trigonal Au3FrSe2 (space group No. 164), I at the Se position (I(Se)), on 1 of 12 sublattice sites by r2SCAN+SOC (remark: doubtful: it includes the strain energy of another functional's geometry) => ΔE_sub 1.22 eV